SCAN run on titanium nitride, using the InN cell parameters finished: computed bandgap energy = 0.0 eV [experiment: unstrained TiN (phase not stated): band gap = 0 eV (metallic, no gap)]
PBE run on Rh2Co4Ni (Imm2), (100) plane strained biaxially by -1.6% finished: net magnetic moment μ = 1.1 μB per atom
PBEsol run on PdCuAl2 (P-3m1), using the AuCuAl2 cell parameters finished: lowest Γ-point phonon frequency excluding acoustic modes (imaginary reported as negative) = 130.5 cm⁻¹
PBE+D3(BJ) run on CaCdSb (P-62m) finished: near-Fermi-level density of states (DOS, window half-width ≈ 0.2 eV) = 0.507 states/eV per atom
r²SCAN run on KAlRu2O6 (Imm2), -0.5% biaxial strain in the (001) plane finished: maximum first-shell K–neighbour separation r_max = 2.551 Å, out-of-plane strain ε⊥ for the (001) orientation = 0.444 %
PBE run on Zr2Co2PSb (R3m) finished: formation energy = -0.8 eV/atom
HSE06@PBE run on Ga3AlN4 (P-43m), -1% uniaxial strain along [111] finished: computed bandgap energy = 3.6 eV [experiment: Al0.25Ga0.75N (alloy): optical gap = 4.2 eV (film, nanostructure, 10 K, approximate absorption edge, waveguide layer in GaN quantum dot heterostructure, photoluminescence excitation)]
rev-vdW-DF2 run on SnGeSe2 (Pmc21) finished: hole conductivity effective mass (directional harmonic mean) = 0.356 m_e
MACE-MPA-0 (machine-learned potential) run on Fe2Co4PbSi (R-3m) (remark: without LO-TO splitting) finished: highest phonon wavenumber at q = 0 (without LO–TO splitting) = 379 cm⁻¹
PBEsol run on Ga2AlAs3 (Imm2), (001) plane strained biaxially by -1.6% finished: lowest Γ-point phonon frequency excluding acoustic modes (imaginary reported as negative) = 71.89 cm⁻¹
PBE+U run on NaAuO2 (C2/m) finished: mean atomic volume = 14 Å3/atom
r2SCAN+rVV10 run on Al2SeS (R3m) finished: mean atomic volume = 23 Å3/atom
PBE+D3(BJ) run on InGaSSe (R3m) finished: B0 = 30 GPa
r²SCAN run on MgCd2ZnO4 (Pmmm) finished: mean atomic volume = 12 Å3/atom
PET-OMAD-S+D3(BJ) (machine-learned potential) run on YAl4N5 (I4/m) finished: mean atomic volume = 10 Å3/atom
rVV10 run on Hf2SeTe3 (P3m1) finished: elastic modulus C33 = 39.30 GPa, elastic modulus C44 = 6.55 GPa, Poisson's ratio (Voigt–Reuss–Hill average) = 0.300